{"formula": "the gas-phase ligand exchange MoBr4 + SiH3N(CH3)2 → Mo(N(CH3)2)Br3 + SiH3Br", "xc": "ωB97X-D3(BJ)", "r(Mo–N) for the bond formed in the first product [angstrom]": 1.85, "Mayer bond index for the Mo-N bond formed in the first product": 1.22, "Mo Hirshfeld charge (first product) [e]": 0.53, "new Si–Br bond length in the second product [angstrom]": 2.21, "Mayer bond order of the second product's new silicon–bromine bond": 1.13, "Hirshfeld partial charge q(Si) in the second product [e]": 0.31}